DFT results

With PBEsol, we obtain for TaVSi(001) (space group Pnma) (film thickness 15.7 Å) a density of states within about 0.2 eV of the Fermi level of 0.563 states/eV per atom.
Calculations on Sc$_{6}$PtSe$_{2}$ (space group P$\bar{6}$2m) with PBEsol yield an elastic constant C33 of 125.6 GPa, an elastic constant C44 of 61.80 GPa, a Poisson's ratio (Hill average) of 0.309, a longitudinal speed of sound in a polycrystal of 4.857 km/s, a transverse speed of sound in a polycrystal of 2.555 km/s and an elastic Debye temperature of 315.9 K.
With HSE06, we obtain for the (11-20) surface of CaYS2 (space group P63/mmc) (7.7 Å film) (remark: doubtful: it includes the strain energy of another functional's geometry) a surface energy of 1.0 J/m2.
Calculations on Pt$_{\mathrm{B}}$ in wurtzite BP (on 1 of 36 sublattice sites) with r2SCAN (remark: doubtful) yield a substitution energy of 3.3 eV.
With BEEF-vdW, we obtain for AgZnGaSe3 (space group P1) a volume of 26 Å³/atom.
With HSE06, we obtain for Cu substituting for Ag in Pd5Au2Ag (space group Pbam) (1 in 4) a density of states within about 0.4 eV of the Fermi level of 0.569 states/eV per atom.
Calculations on a nanosheet of VSe$_{2}$H (space group R3m) (3L) with HSE06+D3(BJ) yield an ionization potential of 5.7 eV.
Calculations on KCdSbCl6 (space group P312) with PBEsol yield a computed smallest direct gap of 3.395 eV.
Calculations on a (11$\bar{2}$0) slab of TaCo$_{2}$NiSi$_{5}$ (about 8 Å thick, orientation given in the ordered crystal's axes, with platinum in place of the outermost cobalt) with PBEsol yield a computed band gap of 0.0 eV.
Calculations on GdP$_{5}$(001) (space group P2$_{1}$/m) (film thickness 15.5 Å) with PBEsol yield a mean distance to the nearest neighbour of 2.269 Å.
Calculations on a (001) slab of PbCl$_{2}$ (~9 Å thick) with r2SCAN+rVV10 yield an electron affinity of 3.2 eV.
Calculations on Ti4Cu3Al (space group P4mm) with r2SCAN yield a density of states within about 0.4 eV of the Fermi level of 0.508 states/eV per atom.